crystal & space group & system & method & result \\
\hline
LaYBr3Cl3 & P-6 & +2.25% biaxial strain in the (0001) plane & PBE & energy relative to the unstrained structure 1.028 meV per atom; mean in-plane stress σ$_∥$ (positive = tensile) 0.294 GPa \\
SnGeSi$_2$O$_8$ & C2 & [100] axis strained uniaxially by +1.6% & SevenNet-0 (machine-learned potential) & energy relative to the unstrained structure 0.436 meV per atom; uniaxial stress (+ tensile, − compressive) 0.526 GPa \\
Sc$_6$GaN$_7$ & Immm & (100) in-plane biaxial strain of +0.5% & PET-MAD-S 1.6 (machine-learned potential) & energy relative to the unstrained structure 0.805 meV per atom; mean in-plane stress σ$_∥$ (positive = tensile) 2.317 GPa \\
Cd$_2$ZnSTe$_2$ & Imm2 & (001) biaxial strain, ε$_∥$ = +2%, ε$_⊥$ = 0 & PET-OMat-S+D3(BJ) (machine-learned potential) & energy relative to the unstrained structure 7.218 meV per atom; mean in-plane stress σ$_∥$ (positive = tensile) 1.887 GPa \\
bcc W & - & (001) biaxial strain, ε$_∥$ = +2%, ε$_⊥$ = 0 & PET-OMat-S (machine-learned potential) & energy relative to the unstrained structure 26.15 meV per atom; mean in-plane stress σ$_∥$ (positive = tensile) 12.38 GPa \\
AuGaTe2 & P4/nmm & +3% biaxial strain in the (001) plane & MACE-MPA-0 (machine-learned potential) & energy relative to the unstrained structure 15.62 meV per atom; mean in-plane stress σ$_∥$ (positive = tensile) 3.059 GPa \\
HfTi3O8 & Cm & -1.5% biaxial strain in the (100) plane, other dimensions held & PW91 & energy relative to the unstrained structure 7.288 meV per atom; mean in-plane stress σ$_∥$ (positive = tensile) -6.295 GPa \\
Hf2ZrTiO8 & C222 & +1.5% biaxial strain in the (001) plane, other dimensions held & PBEsol & energy relative to the unstrained structure 7.126 meV per atom; mean in-plane stress σ$_∥$ (positive = tensile) 5.549 GPa \\